Calculated properties

Q: What does rev-vdW-DF2 give for the band of the bend of OH bonded to Ga and In (the higher in wavenumber of 2 such; one mode per cell) at the reacting site before the step O-GaMe2* + H2O → O-GaMe(OH)* + CH4 (earlier: GaMe3 binds at O-H and loses Me as CH4) on amorphous InGaZnO₄ slab bearing 6.9 OH per square nanometer of surface (lateral cell size 1.2 nm²) (remark: such values missed their lab check in r2SCAN+rVV10; one small patch, and a learned potential made the glass)?
A: The harmonic frequency is 1011 cm⁻¹.

Q: What does rev-vdW-DF2 give for the band of the bend of OH bonded to two Al (the 2nd highest in wavenumber of 4 such; one mode per cell) at the reacting site after the step O-H* + HfCl4 → O-HfCl3* + HCl on amorphous Al₂O₃ slab bearing 7.2 OH per square nanometer of surface (lateral cell size 1.1 nm²) (remark: such values missed their lab check in r2SCAN+rVV10; one small patch, and a learned potential made the glass; other bonds also changed, which the equation doesn't show; the product may have lower forms)?
A: The harmonic frequency is 1091 cm⁻¹.

Q: What does rev-vdW-DF2 give for the band of the rock of CH3 bonded to N (the 3rd highest in wavenumber of 3 such; 3 modes per cell) at the reacting site after the step O-Mo(NMe2)3* → O-MoH(NMe2)2* + MeN=CH2 (earlier: Mo(NMe2)4 binds at O-H and loses NMe2 as HNMe2) on SiO₂(101) (α-cristobalite, 4.9 single silanols/nm²) (lateral cell size 1.6 nm²) (remark: such values missed their lab check in r2SCAN+rVV10; the product may have lower forms)?
A: The intensity-weighted harmonic frequency ΣI_iω_i/ΣI_i is 1032 cm⁻¹.

Task: estimate the r2SCAN result for a P-on-Si substitution next to a Ti-on-Hf substitution (P_Si–Ti_Hf) in zircon-type hafnium silicate (charge -1, Cs symmetry, local vibrational mode: the only one, mainly a stretch of O-P) (remark: its lab check passed, but had no case like this; may lie within the host's longitudinal optical band).
Answer: harmonic vibrational frequency 1160 cm⁻¹ and harmonic vibrational frequency with ¹⁸O substituted for ¹⁶O at an O site 1.51 Å from the defect P atom 1130 cm⁻¹

Task: estimate the rev-vdW-DF2 result for the band of the antisymmetric C-H stretch of CH3 bonded to Si (6 modes per cell) at the reacting site after the step O-H* + SiMe3(NMe2) → O-SiMe3* + HNMe2 on amorphous HfO₂ slab bearing 6.7 OH per square nanometer of surface (lateral cell size 1.2 nm²) (remark: such values missed their lab check in r2SCAN+rVV10; one small patch, and a learned potential made the glass; the product may have lower forms).
Answer: intensity-weighted harmonic frequency ΣI_iω_i/ΣI_i 2997 cm⁻¹

Q: What does rev-vdW-DF2 give for the band of the C-H stretch of CH3 bonded to three Mo (the 3rd highest in wavenumber of 3 such; one mode per cell) at the reacting site after the step InMe3 → InMe2* + Me* on bare molybdenum (110) substrate (lateral cell size 1.1 nm²) (remark: such values missed their lab check in r2SCAN+rVV10; the product may have lower forms)?
A: The harmonic frequency is 2587 cm⁻¹.

Task: estimate the r2SCAN+rVV10 result for a loss peak (mostly the antisymmetric N-H stretch of weakly hydrogen-bonded NH2 bonded to Hf and Si) in the infrared difference spectrum (after less before, reacting groups only, field normal to the surface, 20 cm-1 line width) of the step N-HfCl(NH2)2* + NH3 → N-Hf(NH2)3* + HCl (earlier: HfCl4 binds at N-H and loses Cl as HCl, then NH3 replaces the grafted group's Cl with NH2, releasing HCl (twice)) on β-Si₃N₄(0001) with surface densities of 6.0 nm⁻² for NH₂ and 6.0 nm⁻² for NH (lateral cell size 1.5 nm²) (remark: such values missed their lab check in r2SCAN+rVV10; the product may have lower forms).
Answer: harmonic frequency 3521 cm⁻¹

Q: What does rev-vdW-DF2 give for the band of the C-C stretch of CH3 bonded to C (mixed with the rock of CH3 bonded to C; the 2nd highest in wavenumber of 3 such; one mode per cell) at the reacting site after the step Si-H* + Mo(NtBu)2(NMe2)2 → Si-Mo(NtBu)2(NMe2)* + HNMe2 on Si(100)-(2×1), with one H on each dimer atom (1.2 nm² cell) (remark: the product may have lower forms)?
A: The harmonic frequency is 895 cm⁻¹.

Q: What does rev-vdW-DF2 give for the band of the C-C stretch of CH3 bonded to C (mixed with the rock of CH3 bonded to C; bend of CH bonded to two C and Ru; one mode per cell) at the reacting site after the step Ru(EtCp)2 → C14H17Ru* + H* (Ru(EtCp)2 dissociates at a C-H bond of an ethyl's CH3) on Ir(111) with fcc-site O at one-quarter-monolayer coverage in a (2×2) arrangement (lateral cell size 1.0 nm²) (remark: such values missed their lab check in r2SCAN+rVV10; the product may have lower forms)?
A: The harmonic frequency is 964 cm⁻¹.

Q: What does HSE06 at r2SCAN's lattice give for a Mg-on-Si substitution next to a native C interstitial (Mg_Si–Cᵢ) in 4H-silicon carbide (P6₃mc, #186) (4H polytype, charge +1, Cs symmetry, local vibrational mode: the 2nd highest of 8) (remark: may lie within the host's longitudinal optical band)?
A: The harmonic vibrational frequency is 996 cm⁻¹.

Q: What does PBEsol at r2SCAN's lattice give for a S-on-N substitution next to a N-site vacancy (S_N–V_N) in GaN (gallium nitride) (charge +1, C1 symmetry, local vibrational mode: the 3rd highest of 3, in a phonon gap) (remark: its lab check passed, but had no case like this)?
A: The harmonic vibrational frequency is 354 cm⁻¹.

Task: estimate the r2SCAN result for a P-on-In antisite defect next to a P-on-In antisite defect (P_In–P_In) in InP (indium phosphide) (charge 0, C1 symmetry, local vibrational mode: the 13th highest of 15 found about its light atoms, in a phonon gap) (remark: its lab check passed, but had no case like this; further local modes may be missing).
Answer: harmonic vibrational frequency 204 cm⁻¹

Q: What does r2SCAN+rVV10 give for the band of the antisymmetric deformation of CH3 bonded to Si (the lower in wavenumber of 2 such; one mode per cell) at the reacting site after the step SiMe3* → SiMe2* + Me* (earlier: SiMe3(NMe2) dissociates at its bond to NMe2) on bare ruthenium (0001) substrate (lateral cell size 1.0 nm²) (remark: such values missed their lab check in r2SCAN+rVV10; the product may have lower forms)?
A: The harmonic frequency is 1348 cm⁻¹ and the harmonic frequency of the deuterated isotopologue (D replacing H) is 970 cm⁻¹.

Q: What does rev-vdW-DF2 give for the band of the Si-H stretch of SiH bonded to two Ge and Si (one mode per cell) at the reacting site after the step SiH3CH3(g) → SiH2CH3* + H* (at the two atoms of one dimer (bare Si and bare Si)) on clean (001) surface of Si₀.₅Ge₀.₅, 2×1-reconstructed (lateral cell size 2.5 nm²) (remark: the product may have lower forms)?
A: The harmonic frequency is 2065 cm⁻¹.

Task: estimate the RPBE at r2SCAN's lattice result for an In-on-Sn substitution next to a N-on-O substitution (In_Sn–N_O) in rutile tin dioxide (P4₂/mnm, #136) (charge +4, C1 symmetry, local vibrational mode: the highest of 4, mainly a stretch of O-N) (remark: its lab check passed, but had no case like this).
Answer: harmonic vibrational frequency 1241 cm⁻¹